DD-RSH-CAM with spin-orbit coupling predicts that gamma-Y2Si2O7 has a theoretical Eg^dir − Eg (DD-RSH-CAM) of 0.07 eV.